DFT results

Within G0W0 from r2SCAN, CuGaGeTe4 (space group I-4) (start: r²SCAN) is found to have a smallest direct energy gap from single-shot GW with r²SCAN orbitals and eigenvalues of 1.18 eV and a difference between the direct and fundamental band gaps (G0W0 from r2SCAN) of 0.37 eV.